Computed values

HSE06 on r2SCAN+rVV10 geometries predicts that wurtzite GaN with 33.3% Gd on the cation sublattice (ε = -3% (biaxial), (0001) film, Ga32Gd16N48 SQS supercell, collective wurtzite-to-wurtzite inversion via the layered-hexagonal geometry) (remark: 4f levels left out) has a calculated energy band gap (at the transition state) of 1.88 eV.
harmonic transition-state theory on rev-vdW-DF2 gives the reaction C2* → 2 C* on Al/Co-terminated CoAl(110) precovered with 3.3 I per nm² (surface cell area 0.91 nm²) (remark: this method missed its lab check on clean surfaces' barriers; the barrier may be too high, as the path starts above the reactants' lowest state; the saddle has no imaginary mode on a rigid slab; the surface itself rearranges) a log10 of the rate constant of the forward reaction in s⁻¹ at 200 °C of -6.8, a log10 of the rate constant of the forward reaction in s⁻¹ at 300 °C of -3.4, a log10 of the rate constant of the forward reaction in s⁻¹ at 400 °C of -1.0 and a log₁₀(k_−1/s⁻¹), reverse step, per site with θ = 1 for each reacting adsorbate, T = 300 °C of -4.8.